First-principles data

Compound & Symmetry & System & Functional & Remark & Result \\
\hline
interstitial O at the asymmetric 40.5° grain boundary (5 -14 3)/(-5 -13 6) (Σ23) in bcc Mo & - & site ranked 36 of 86 from the most stable by a learned potential, 0.66 solute atoms per nm² & LAK + Landauer transport & the same calculation in r2SCAN missed its lab check on pure metals' clean boundaries & specific resistance added to the clean boundary's 0.072 fΩ m²; specific resistance 1.05 fΩ m²; mean electron reflection probability (incident from the (5 -14 3) grain) 55.5 %; mean electron reflection probability (incident from the (-5 -13 6) grain) 54.7 %; Landauer conductance per area 0.5263 ×10¹⁵ S/m² \\
O_i point defect near the interface of a-Al$_{2}$O$_{3}$ on a-InGa$_{3}$Zn$_{2}$O$_{8}$ & - & 0.9 Å into the amorphous InGa3Zn2O8 from interface 2, bonded to 1 Al + 1 Ga + 1 O at charge +2, bonded to 1 Ga + 1 In + 1 Zn at charge -2 & TASK & one site in one model; shallow levels aren't counted; includes a wider rearrangement of the stack; the defect moves or rebonds away from this site; its depth differs with its charge & stable charge with the Fermi level at the VBM of amorphous InGa3Zn2O8 0.00 e; stable charge with the Fermi level at the CBM of amorphous InGa3Zn2O8 -2 e \\
CH$_{2}$CH$_{2}$OH adsorbed on the Ru(0001) surface with 1.9 preadsorbed EtCp ligands per nm² & - & 1.59 nm² cell & rev-vdW-DF2 & - & O-H bond length within the adsorbate 0.98 Å \\
gas-phase reaction AlCl(NMe2)2 → Al(NMe2)2 + Cl & - & - & r2SCAN-D4//PBE0-D3(BJ) & not checked against measurements & bond dissociation enthalpy at 298 K 498.1 kJ/mol \\
Ti$_{5}$Si$_{3}$(0001) slab, Si/Ti-terminated, with adsorbed atomic Cl & - & - & detailed balance with unit sticking on r2SCAN+rVV10//rev-vdW-DF2 & the same calculation in rev-vdW-DF2 missed its lab check on binding energies; run without spin, with rev-vdW-DF2's change with spin added; the program warned about an electronic state & log10 of the desorption rate constant in s⁻¹ (200 °C) -40.5; log10 of the desorption rate constant in s⁻¹ (300 °C) -30.9; log10 of the desorption rate constant in s⁻¹ (400 °C) -24.1 \\
vanadium disilicide (VSi$_{2}$) & P6$_{2}$22, hexagonal & free-standing 0.21 nm thick (0001) film, 1 atomic layer & PBEsol on rescaled r2SCAN geometries & this method missed its lab check on elements' work functions & work function 4.73 eV \\
amorphous Al2O3 with 7.2 OH per nm² & - & tricarbonyl(trimethylenemethane)ruthenium adsorbed on a full inhibitor layer of acetylacetone (enol) (bound by Hacac + OH* → C5H7O2* + H2O; 3.6 per nm²), less one molecule per cell,, 1.11 nm² cell & r2SCAN+rVV10 & not checked against measurements; one patch of a glass that a learned potential made; the slab has a lower form & molecular adsorption energy (negative if bound) -0.46 eV \\
SiCl2 adsorbed on Si-terminated Mo3Si(110) & - & - & RPBE//rev-vdW-DF2 & the same calculation in rev-vdW-DF2 missed its lab check & adsorption energy (negative if bound) -1.65 eV; formation energy (against HCl(g), SiH4(g) and H2(g)) -1.73 eV \\
aqueous ligand substitution [CoF$_{5}$(H$_{2}$O)]²⁻ + F⁻ → [CoF$_{6}$]³⁻ + H$_{2}$O & - & - & LC-ωPBE-D3(BJ)/SMD//B3LYP-D4 with no outer waters & the same calculation in ωB97M-V/SMD missed its lab check; the method's mean absolute error on like measurements is 8.8 log units; a species may have a lower form & log10 of the binding constant at 25 °C 4.0 \\
the gas-phase dissociative ionization e⁻ + SnF4(AsH3) → SnF4 + AsH3⁺ + 2 e⁻ & - & - & ωB97M-V//ωB97X-D3(BJ) & not checked against measurements & thermochemical threshold energy at 0 K 10.13 eV \\
imidazole adsorbed on dried amorphous SiO2, with strained, exposed Si and 1.4 free OH per nm² & - & coverage 0.69 per nm², intact & HSE06-D3//r2SCAN+rVV10 & the same calculation in r2SCAN+rVV10 missed its lab check; one small patch, and a learned potential made the glass; the surface is metastable, as it has a lower form & adsorption energy (negative if bound) -1.96 eV \\
initially clean Rh(100) after adsorption of 10.5 O atoms per nm² & - & reaction 1/2 O2(g) → O(surface), 1.15 nm² cell & r2SCAN+rVV10 & this method missed its lab check; a rebuilt layer, which a real surface needn't reach; its electronic state is in doubt & mean reaction energy (from zero up to this coverage) -1.95 eV; mean reaction energy (from 7.0 per nm² up to this coverage) -1.53 eV \\